First-principles data

| Compound | Case | Functional | Remark | Shortest interfacial Al-W bond, adsorbate Al to substrate W [Å] |
|---|---|---|---|---|
| AlMe3 adsorbed on the bare tungsten (110) surface | molecular adsorption, coverage 0.88 nm⁻² | vdW-DF2 | at best metastable, as a reacted form is lower in r2SCAN+rVV10 | 2.81 |